{"formula": "Hf6Co2O", "sg": "C2/m", "xc": "DFT (r2SCAN)", "ρ [g/cm^3]": 12.95, "formation energy with respect to competing phases [meV/atom]": 44, "E_coh [eV per atom]": 6.41, "density of states at the Fermi level [per eV per atom]": 0.60}
{"formula": "cubic AsIrLi2", "sg": "F-43m", "xc": "DFT (r2SCAN)", "ρ [g/cm^3]": 9.00, "formation energy with respect to competing phases [meV/atom]": 175, "E_coh [eV per atom]": 3.74, "density of states at the Fermi level [per eV per atom]": 0.49}
{"formula": "trigonal SbTe2Zn3", "sg": "P3m1", "xc": "r2SCAN+rVV10", "ρ [g/cm^3]": 5.70, "formation energy with respect to competing phases [meV/atom]": 77, "E_coh [eV per atom]": 2.42, "density of states at the Fermi level [per eV per atom]": 0.32}
{"formula": "rhombohedral Ag3Cd5Ga9Te20", "sg": "R3", "xc": "r2SCAN+rVV10", "ρ [g/cm^3]": 5.88, "formation energy with respect to competing phases [meV/atom]": 55, "E_coh [eV per atom]": 2.88}
{"formula": "rhombohedral BaCrFeO8Rb2", "sg": "R3m", "xc": "r2SCAN+U", "ρ [g/cm^3]": 4.21, "formation energy with respect to competing phases [meV/atom]": 48}
{"formula": "monoclinic Ga4Ru8Sn9", "sg": "C2/c", "xc": "DFT (r2SCAN)", "ρ [g/cm^3]": 9.68, "formation energy with respect to competing phases [meV/atom]": 20, "E_coh [eV per atom]": 4.55}
{"formula": "TaNb2O6", "sg": "P42/mnm", "xc": "DFT (r2SCAN)", "ρ [g/cm^3]": 7.19, "formation energy with respect to competing phases [meV/atom]": 37, "E_coh [eV per atom]": 7.02, "density of states at the Fermi level [per eV per atom]": 0.24}
{"formula": "hexagonal Cd2Mg3Sr", "sg": "P6/mmm", "xc": "DFT (r2SCAN)", "ρ [g/cm^3]": 4.07, "formation energy with respect to competing phases [meV/atom]": 11, "E_coh [eV per atom]": 1.71, "density of states at the Fermi level [per eV per atom]": 0.53}
{"formula": "triclinic HgO6Sr2Ta", "sg": "P-1", "xc": "r2SCAN+D3", "ρ [g/cm^3]": 7.75, "formation energy with respect to competing phases [meV/atom]": 105, "density of states at the Fermi level [per eV per atom]": 0.15}
{"formula": "Tl4Te2SeS", "sg": "Pmc21", "xc": "optB86b-vdW", "ρ [g/cm^3]": 8.16, "formation energy with respect to competing phases [meV/atom]": 73, "density of states at the Fermi level [per eV per atom]": 0.05}
{"formula": "monoclinic BaCaO4Zn2", "sg": "P21/c", "xc": "DFT (r2SCAN)", "ρ [g/cm^3]": 5.51, "formation energy with respect to competing phases [meV/atom]": 66, "E_coh [eV per atom]": 4.58}
{"formula": "monoclinic Ge2O6Sn", "sg": "C2/c", "xc": "DFT (r2SCAN)", "ρ [g/cm^3]": 5.00, "formation energy with respect to competing phases [meV/atom]": 78, "E_coh [eV per atom]": 4.88}